Calculated properties

crystal; symmetry; method; enthalpy of mixing ΔH_mix from the Pm3̄m end members BaZrO₃ and BaPbO₃ [meV/atom]
Ba2ZrPbO6; P4/mmm; LDA; -14.37